Computed values

crystal & system & functional & remark & result \\
\hline
hydrogen diffusion along the (11-24)[1-100] symmetric tilt grain boundary in hexagonal close-packed ruthenium & - & DFT (r2SCAN) & this method missed its lab check & Q = E$_{f}$ + E$_{m}$ along [1-100] (E$_{f}$ = 0 if no defect must form) 0.74 eV; Q = E$_{f}$ + E$_{m}$ along [22-4-3] (E$_{f}$ = 0 if no defect must form) 0.68 eV; change in diffusion activation energy from bulk to boundary (direction of lowest activation energy) 0.16 eV; E$_{a}$,gb(min) − E$_{a}$,bulk + ΔE$_{seg}$ -0.24 eV \\
O transport along the coincidence interface of Mo(110) with TiN(111), N-terminated & matched at 14:13 surface cells, rotated by 0.8°, TiN strained by 0.2% and -2.7% & DFT-PBEsol & the same calculation in r2SCAN missed its lab check; an idealized interface & Q = E$_{f}$ + E$_{m}$ along [-111] (E$_{f}$ = 0 if no defect must form) 1.70 eV; Q = E$_{f}$ + E$_{m}$ along [1-12] (E$_{f}$ = 0 if no defect must form) 1.70 eV \\
Mo migration along a Σ3 [1-10](111) symmetric tilt boundary of bcc-W & - & RPBE & the same calculation in r2SCAN missed its lab check & Q = E$_{f}$ + E$_{m}$ along [1-10] (E$_{f}$ = 0 if no defect must form) 2.00 eV; Q = E$_{f}$ + E$_{m}$ along [11-2] (E$_{f}$ = 0 if no defect must form) 2.00 eV; change in diffusion activation energy from bulk to boundary (direction of lowest activation energy) -2.82 eV; E$_{a}$,gb(min) − E$_{a}$,bulk + ΔE$_{seg}$ -2.94 eV \\
Al diffusion along the coincidence interface of Ru(0001) with N-terminated TiN(111) & matched at 16:13 surface cells, rotated by 13.9°, TiN strained by 0.3% and 0.3% & DFT (r2SCAN) & this method missed its lab check; an idealized interface & Q = E$_{f}$ + E$_{m}$ along [2-1-10] (E$_{f}$ = 0 if no defect must form) 3.14 eV; Q = E$_{f}$ + E$_{m}$ along [01-10] (E$_{f}$ = 0 if no defect must form) 3.14 eV; change in diffusion activation energy from bulk to boundary (direction of lowest activation energy) -1.62 eV; E$_{a}$,gb(min) − E$_{a}$,bulk + ΔE$_{seg}$ -2.48 eV \\